Relaxed structures from a DFT study of these cases:
- cleavage on the (0001) plane of IrAl3 (P63/mmc); Na3As-type structure
- the (0001) surface of IrAl3 (P63/mmc); Na3As-type structure

They can include metastable forms, forms that only their symmetry keeps from distorting, and reference structures, such as a clean host or a free molecule. Many lattices were held, and may come from another functional. Learned potentials proposed many of the starting structures, and made any amorphous part.

The crystal (IrAl3), relaxed in r2SCAN with the lattice free:
{"group": "P6_3/mmc", "cell": {"a": 4.267, "c": 7.737}, "sites": [["Al", "2b", 0, 0, 0.25], ["Al", "4f", "1/3", "2/3", 0.5798], ["Ir", "2c", "1/3", "2/3", 0.25]]}

A slab (12 Al and 4 Ir atoms), relaxed in r2SCAN with the first 6 atoms held:
16
Lattice="4.2673 0 0 2.1337 3.6956 0 0 0 26.7" pbc="T T F"
Al 0 0 11.435
Ir 2.134 1.232 11.435
Al 4.267 2.464 12.752
Al 2.134 1.232 13.987
Al 0 0 15.304
Ir 4.267 2.464 15.304
Al 2.134 1.232 6.323
Al 0 0 7.373
Ir 4.267 2.464 7.623
Al 2.134 1.232 8.867
Al 4.267 2.464 10.096
Al 2.134 1.232 16.643
Al 4.267 2.464 17.872
Ir 2.134 1.232 19.116
Al 0 0 19.366
Al 4.267 2.464 20.416

A slab (12 Al and 4 Ir atoms), relaxed in r2SCAN with the first 5 atoms held:
16
Lattice="4.2673 0 0 2.1337 3.6956 0 0 0 26.7" pbc="T T F"
Al 2.134 1.232 11.435
Al 4.267 2.464 12.671
Al 0 0 13.987
Ir 2.134 1.232 13.987
Al 4.267 2.464 15.304
Al 0 0 6.039
Ir 2.134 1.232 6.454
Al 4.267 2.464 7.307
Al 2.134 1.232 8.816
Al 0 0 10.085
Ir 4.267 2.464 10.121
Al 2.134 1.232 16.624
Ir 4.267 2.464 17.77
Al 0 0 18.022
Al 2.134 1.232 19.379
Al 4.267 2.464 20.66

A slab (12 Al and 4 Ir atoms, net moment 1 μB), relaxed in r2SCAN with the first 6 atoms held:
16
Lattice="4.2673 0 0 2.1337 3.6956 0 0 0 26.7" pbc="T T F"
Al 0 0 11.435
Ir 2.134 1.232 11.435
Al 4.268 2.464 12.752
Al 2.134 1.232 13.987
Al 0 0 15.304
Ir 4.268 2.464 15.304
Al 2.134 1.232 6.32
Al 0 0 7.386
Ir 4.268 2.464 7.612
Al 2.134 1.232 8.869
Al 4.268 2.464 10.093
Al 2.134 1.232 16.646
Al 4.268 2.464 17.869
Ir 2.134 1.232 19.127
Al 0 0 19.353
Al 4.268 2.464 20.418

The crystal (IrAl3), relaxed in PBEsol with the lattice free:
{"group": "P6_3/mmc", "cell": {"a": 4.269, "c": 7.735}, "sites": [["Al", "2b", 0, 0, 0.25], ["Al", "4f", "1/3", "2/3", 0.5792], ["Ir", "2c", "1/3", "2/3", 0.25]]}

The crystal (IrAl3), relaxed in RPBE with the lattice free:
{"group": "P6_3/mmc", "cell": {"a": 4.319, "c": 7.83}, "sites": [["Al", "2b", 0, 0, 0.25], ["Al", "4f", "1/3", "2/3", 0.5792], ["Ir", "2c", "1/3", "2/3", 0.25]]}

A slab (48 Al and 16 Ir atoms, net moment 4 μB), relaxed in r2SCAN with the first 24 atoms held:
64
Lattice="8.5347 0 0 4.2673 7.3913 0 0 0 26.7" pbc="T T F"
Al 0 0 11.435
Al 4.267 0 11.435
Ir 2.134 1.232 11.435
Ir 6.401 1.232 11.435
Al 2.134 3.696 11.435
Al 6.401 3.696 11.435
Ir 4.267 4.928 11.435
Ir 8.535 4.928 11.435
Al 4.267 2.464 12.752
Al 8.535 2.464 12.752
Al 6.401 6.159 12.752
Al 10.668 6.159 12.752
Al 2.134 1.232 13.987
Al 6.401 1.232 13.987
Al 4.267 4.928 13.987
Al 8.535 4.928 13.987
Al 0 0 15.304
Al 4.267 0 15.304
Ir 4.267 2.464 15.304
Ir 8.535 2.464 15.304
Al 2.134 3.696 15.304
Al 6.401 3.696 15.304
Ir 6.401 6.159 15.304
Ir 10.668 6.159 15.304
Al 2.134 1.232 6.309
Al 6.401 1.232 6.309
Al 4.267 4.928 6.309
Al 8.535 4.928 6.309
Al 0 0 7.379
Al 4.267 0 7.379
Al 2.134 3.696 7.379
Al 6.401 3.696 7.379
Ir 4.267 2.464 7.617
Ir 8.535 2.464 7.617
Ir 6.401 6.159 7.617
Ir 10.668 6.159 7.617
Al 2.134 1.232 8.87
Al 6.401 1.232 8.87
Al 4.267 4.928 8.87
Al 8.535 4.928 8.87
Al 4.267 2.464 10.097
Al 8.535 2.464 10.097
Al 6.401 6.159 10.097
Al 10.668 6.159 10.097
Al 2.134 1.232 16.641
Al 6.401 1.232 16.641
Al 4.267 4.928 16.641
Al 8.535 4.928 16.641
Al 4.267 2.464 17.868
Al 8.535 2.464 17.868
Al 6.401 6.159 17.868
Al 10.668 6.159 17.868
Ir 2.134 1.232 19.122
Ir 6.401 1.232 19.122
Ir 4.267 4.928 19.122
Ir 8.535 4.928 19.122
Al 0 0 19.36
Al 4.267 0 19.36
Al 2.134 3.696 19.36
Al 6.401 3.696 19.36
Al 4.267 2.464 20.43
Al 8.535 2.464 20.43
Al 6.401 6.159 20.43
Al 10.668 6.159 20.43

A slab (48 Al and 16 Ir atoms), relaxed in r2SCAN with the first 16 atoms held:
64
Lattice="8.5347 0 0 4.2673 7.3913 0 0 0 28" pbc="T T F"
Al 0.002 0.001 12.671
Al 4.269 0.001 12.671
Ir 4.269 2.465 12.671
Ir 8.537 2.465 12.671
Al 2.136 3.697 12.671
Al 6.403 3.697 12.671
Ir 6.403 6.161 12.671
Ir 10.67 6.161 12.671
Al 2.136 1.233 13.987
Al 6.403 1.233 13.987
Al 4.269 4.929 13.987
Al 8.537 4.929 13.987
Al 4.269 2.465 15.223
Al 8.537 2.465 15.223
Al 6.403 6.161 15.223
Al 10.67 6.161 15.223
Al 6.403 1.233 6.259
Al 4.287 2.454 7.302
Al 8.518 2.454 7.302
Al 10.67 6.182 7.302
Al 6.403 6.161 7.64
Al 4.3 0.019 8.586
Al 8.506 0.019 8.586
Al 2.136 3.697 8.564
Al 6.403 3.662 8.586
Ir 2.136 1.22 8.79
Ir 4.281 4.935 8.79
Ir 8.525 4.935 8.79
Ir 6.403 1.233 9.038
Al 4.3 2.447 10.011
Al 8.506 2.447 10.011
Al 10.67 6.196 10.011
Al 6.403 6.161 10.142
Al 2.136 1.275 11.293
Al 4.233 4.908 11.293
Al 8.573 4.908 11.293
Al 6.403 1.233 11.408
Ir 2.136 1.224 16.519
Ir 6.403 1.233 16.536
Ir 4.277 4.933 16.519
Ir 8.529 4.933 16.519
Al 0.002 0.001 16.556
Al 4.269 0.001 16.556
Al 2.136 3.697 16.616
Al 6.403 3.697 16.556
Al 4.356 2.415 17.897
Al 8.45 2.415 17.897
Al 6.403 6.161 17.897
Al 10.67 6.261 17.897
Al 2.136 1.23 19.052
Al 4.272 4.93 19.052
Al 8.534 4.93 19.052
Al 6.403 1.233 19.558
Ir 4.207 2.501 20.35
Ir 8.599 2.501 20.35
Ir 10.67 6.089 20.35
Ir 6.403 6.161 20.413
Al 2.136 3.697 20.569
Al 4.324 0.033 20.711
Al 8.482 0.033 20.711
Al 6.403 3.634 20.711
Al 2.136 1.247 21.553
Al 4.257 4.922 21.553
Al 8.548 4.922 21.553

A slab (24 Al and 8 Ir atoms, net moment 2.1 μB), relaxed in r2SCAN with the first 12 atoms held:
32
Lattice="4.2673 0 0 0 7.3913 0 0 0 26.7" pbc="T T F"
Al 0 0 11.435
Ir 2.134 1.232 11.435
Al 2.134 3.696 11.435
Ir 0 4.928 11.435
Al 0 2.464 12.752
Al 2.134 6.159 12.752
Al 2.134 1.232 13.987
Al 0 4.928 13.987
Al 0 0 15.304
Ir 0 2.464 15.304
Al 2.134 3.696 15.304
Ir 2.134 6.159 15.304
Al 2.134 1.224 6.306
Al 0 4.919 6.306
Al 2.134 3.695 7.378
Al 0 7.391 7.378
Ir 0 2.465 7.616
Ir 2.134 6.161 7.616
Al 2.134 1.23 8.867
Al 0 4.926 8.867
Al 0 2.462 10.095
Al 2.134 6.158 10.095
Al 2.134 1.234 16.644
Al 0 4.929 16.644
Al 0 2.466 17.872
Al 2.134 6.161 17.872
Ir 2.134 1.23 19.123
Ir 0 4.926 19.123
Al 0 0.001 19.36
Al 2.134 3.696 19.36
Al 0 2.472 20.433
Al 2.134 6.168 20.433

A slab (24 Al and 8 Ir atoms), relaxed in r2SCAN with the first 8 atoms held:
32
Lattice="4.2673 0 0 0 7.3913 0 0 0 28" pbc="T T F"
Al 0.001 0 12.671
Ir 0.001 2.464 12.671
Al 2.134 3.696 12.671
Ir 2.134 6.159 12.671
Al 2.134 1.232 13.987
Al 0.001 4.928 13.987
Al 0.001 2.464 15.223
Al 2.134 6.159 15.223
Al 2.134 0.969 6.358
Al 0.001 2.519 7.314
Al 2.134 5.986 7.311
Al 0.001 7.388 8.561
Al 2.134 3.695 8.725
Ir 0.001 4.917 8.779
Ir 2.134 1.264 8.944
Al 0.001 2.416 10.049
Al 2.134 6.211 10.027
Al 0.001 4.914 11.29
Al 2.134 1.247 11.378
Al 0.001 0 16.547
Ir 2.134 1.23 16.504
Ir 0.001 4.937 16.499
Al 2.134 3.697 16.626
Al 0.001 2.37 17.897
Al 2.134 6.263 17.907
Al 0.001 4.924 19.05
Al 2.134 1.232 19.495
Ir 0.001 2.549 20.301
Ir 2.134 6.078 20.346
Al 0.001 0.074 20.75
Al 2.134 3.6 20.846
Al 0.001 4.944 21.587
